Simulation summary

Task: estimate the PBE result for Zn2SSe (P-4m2) (ε_biax = +2% in the (001) plane).
Answer: strain component in the direction normal to (001) -2.296 %